First-principles data

formula, symmetry, system, theory, remark, density of states within about 0.4 eV of the Fermi level [states/eV per atom]
Zr₂ZnGa₃, R3̄m, -, PBEsol, -, 0.468
La2Cu3AuAs4, P-4m2, -, vdW-DF2, doubtful, 0.213
CuAl7, Fm-3m, "Ag substituting for Cu, 12.5% Ag", PBEsol, "doubtful: the k-mesh, or the interpolation on it, may be too coarse", 0.376
kotulskite (palladium monotelluride), -, "Bi at the Te position (BiTe), 1 in 16", r2SCAN, -, 0.481